First-principles data

According to r²SCAN, La2NiGa (P21/m, No. 11) has a net magnetic moment of 0.00 μB per atom.
At the r²SCAN level, BeGeAs2 (I-42d) shows a net magnetic moment of 0.00 μB per atom.
At the r2SCAN+rVV10 level, GdHCl2 (P63/mmc, No. 194) shows a net magnetic moment of 0.00 μB per atom.
According to r2SCAN+rVV10, NdAsO4 (I41/amd, No. 141) (remark: 4f moments left out) has a net magnetic moment of 0.00 μB per atom.
At the r²SCAN level, Bi3PdTa12O36 (P1, No. 1) (remark: the magnetic order is undecided) shows a net magnetic moment of 0.06 μB per atom.
At the r²SCAN level, BaZn3ScGaO7 (P63mc, No. 186) shows a net magnetic moment of 0.00 μB per atom.
According to LDA, TiGaSi (Cmcm, No. 63) has a net magnetic moment of 0.00 μB per atom.
According to r2SCAN+rVV10, KS2O3 (Cc, No. 9) has a net magnetic moment of 0.00 μB per atom.
At the r2SCAN+rVV10 level, Cu2MgGeSe4 (I-42m, No. 121) shows a net magnetic moment of 0.00 μB per atom.
At the r2SCAN+rVV10 level, CdC6H9N9·3H2O (Cc, No. 9) shows a net magnetic moment of 0.00 μB per atom.
According to r2SCANh, Ag8AlRh7S16 (C2/m, No. 12) has a net magnetic moment of 0.00 μB per atom.
According to r²SCAN, La4Zn3O9 (C2/c) has a net magnetic moment of 0.00 μB per atom.
According to r2SCAN+rVV10, ScNb2B6 (P6/mmm) has a net magnetic moment of 0.00 μB per atom.
At the r²SCAN level, Pt9Ag17Sb (R3m, No. 160) shows a net magnetic moment of 0.00 μB per atom.
At the r2SCAN+rVV10 level, Cs8Cu16PdV7Se32 (P1, No. 1) (remark: the magnetic order is undecided) shows a net magnetic moment of 0.02 μB per atom.
According to r2SCAN+rVV10, alpha-Y2TiO5 has a net magnetic moment of 0.00 μB per atom.
At the HSE06+D3 level, SrPd7Se16O40 (P-1, No. 2) shows a net magnetic moment of 0.00 μB per atom.
According to HSE06, Sn2Nb2O7 (Cmc21, No. 36) has a net magnetic moment of 0.00 μB per atom.
According to r²SCAN, SrNi4As2 (P42/mnm, No. 136) has a net magnetic moment of 0.00 μB per atom.
According to PBEsol, TaSe4 (P4/mcc, No. 124) has a net magnetic moment of 0.00 μB per atom.
As measured, Co2NbGa (Fm-3m) has a saturation moment per atom of 0.347 μB (at 4.2 or 5 K). At the r²SCAN level, L21 Co2NbGa shows a net magnetic moment of 0.50 μB per atom.
At the PBEsol level, Y2ScS3 (P-3m1, No. 164) shows a net magnetic moment of 0.00 μB per atom.
At the r²SCAN level, Hf2SnB (P63/mmc, No. 194) shows a net magnetic moment of 0.00 μB per atom.
At the HSE06 level, Ag2BiGa2Al7S16 (C2, No. 5) shows a net magnetic moment of 0.00 μB per atom.